Simulation summary

crystal & space group & case & functional & remark & result & expt. \\
\hline
ZrNb$_2$C$_2$ & - & thin (100)-oriented layer, thickness ≈ 10 Å, indices referred to the ordered cell & HISS & - & DOS within ~0.2 eV of E$_F$ 0.290 states/eV per atom & - \\
Ga$_4$Al$_3$As$_6$Sb & Cm & neutral antisite As on the Al sublattice (site 1 of 3), pure-element reservoirs, 56-atom supercell & r2SCAN+D3(BJ) & - & defect formation energy 2.4 eV & - \\
TaMn$_2$Si & Fm-3m & - & PBEsol+DMFT & - & maximum PM-phase persistent d-shell moment 0.421 Bohr magnetons; largest instantaneous d-shell moment m$_{inst}$ 1.857 Bohr magnetons & - \\
PbO$_2$ & Pnma & Sn at the Pb position, 1 of 8 replaced & r²SCAN & - & DOS within ~0.4 eV of E$_F$ 0.448 states/eV per atom & - \\
Sn3S5Se & - & sheet & r²SCAN & doubtful & electron affinity χ 5.1 eV & - \\
Ti$_2$SnN & - & thin (11-20)-oriented layer, thickness ≈ 8 Å, indices referred to the ordered cell & HSE & - & DOS within ~0.2 eV of E$_F$ 0.361 states/eV per atom & - \\
PtCuTe$_4$ & P2/m & - & r²SCAN & - & lattice constant a 5.312 Å; cell parameter along the b axis 3.991 Å; length of lattice vector c 7.138 Å & - \\
Ge$_6$SiC(010) surface & Cm & 7.5 Å thick film & r²SCAN & - & E$_{surf}$ 0.9 J m⁻² & - \\
hexagonal W$_2$N$_3$ & - & F at the N position (6-fold site), 4.17% F-doped & r2SCAN+rVV10 & - & DOS within ~0.4 eV of E$_F$ 0.332 states/eV per atom & - \\
SiO$_2$(10-10) surface & R32 & 4.6 Å thick film & r²SCAN & - & E$_{surf}$ 1.2 J m⁻² & SiO2 (quartz, P3121): surface energy = 1.03 J/m² (single crystal, (10-10) face, fracture surface energy, may include dissipation, double cantilever beam cleavage) \\
PtAg(010) surface & Pmmn & 9.4 Å thick film & GGA-PBEsol & - & average nearest-neighbour interatomic distance 2.733 Å; slab thickness between the outermost nuclei 7.274 Å; shortest interatomic contact 2.692 Å & - \\
ordered Cs$_{0.5}$K$_{0.5}$O & C2/c & neutral vacant Cs site, pure-element reservoirs, 32-atom supercell & HSE & doubtful: it includes the strain energy of another functional's geometry & defect formation energy 2.3 eV & - \\
Ni7Al3 & C2/m & neutral Al-on-Ni antisite (site 2 of 4), 30-atom cell & TM & - & DOS within ~0.4 eV of E$_F$ 0.653 states/eV per atom & - \\
HfCoSi & Pnma & (001) surface, 7.0 Å film & PBEsol+DMFT & - & maximum PM-phase persistent d-shell moment 0.251 Bohr magnetons; largest instantaneous d-shell moment m$_{inst}$ 1.427 Bohr magnetons; quasiparticle mass enhancement 1.235 & - \\
Fe$_2$Co$_2$Pd & - & thin (101)-oriented layer, about 11 Å thick, orientation given in the ordered crystal's axes, with platinum in place of the outermost cobalt & r²SCAN & doubtful: the cells may differ in a second way, such as a distortion that only some of them made, so their differences needn't come from the stated change & work function Φ 4.7 eV & - \\
Rb$_3$K$_2$AgSb$_2$(11-20) surface & R-3m & 9.1 Å thick film & MS-B86bl & - & electron affinity χ 2.1 eV & - \\
Ca4CuAg3Te4F4 & I-42m & - & PET-MAD-S 1.6+D3(BJ) (machine-learned potential) & - & Voigt–Reuss–Hill shear modulus 21.89 GPa; Hill Young's modulus E$_H$ 58.62 GPa; highest Γ-point phonon frequency of the simulation cell 299.4 1/cm; excess enthalpy over a mechanical mixture of P4/nmm CaCuTeF and P4/nmm CaAgTeF 14.52 meV/atom; polycrystalline Poisson's ratio ν (Hill average) 0.339; aggregate compressional wave velocity V$_P$ 3.915 km/s & - \\
Re$_2$SSe$_2$Te & P-1 & Cr at the Re position (next to 3 Re, 1 S, 3 Se and 2 Te), 1 of 12 replaced & LDA & doubtful: it includes the strain energy of another functional's geometry & substitutional energy 0.1 eV & - \\
LaSbO4 & C2/c & (001) surface, 8.2 Å film & HSE & - & electron affinity χ 3.0 eV & - \\
Fe$_4$CoGa(110) surface & P4/mmm & 8.1 Å thick film & HSE & - & work function Φ 4.6 eV & - \\
MgB$_4$ & Pnma & Be at the B position (5-fold site), 1 of 32 replaced & GGA-PBEsol & - & lattice constant a 5.472 Å; cell parameter along the b axis 4.419 Å; length of lattice vector c 7.399 Å; average distance from the dopant site to its 5 nearest neighbors 1.840 Å; relative change in volume per atom 1.279 % & - \\
La$_4$SnSe$_3$ & I4/mmm & - & PET-MAD-S 1.6 (machine-learned potential) & - & single-crystal elastic constant C44 15.35 GPa; polycrystalline Poisson's ratio ν (Hill average) 0.307; aggregate compressional wave velocity V$_P$ 3.991 km/s; polycrystalline shear wave velocity 2.107 km/s; Debye temperature from elastic constants 224.6 K & - \\
Ti$_5$Sn$_3$ & P6$_3$/mcm & Bi at the Ti position (8-fold site), 1 of 20 replaced & r2SCAN+rVV10+SOC & - & substitutional energy 3.6 eV & - \\
Sc4InGeC2 & P-6m2 & neutral Sc-on-Ge antisite, 32-atom cell & r²SCAN & - & DOS within ~0.4 eV of E$_F$ 0.470 states/eV per atom & - \\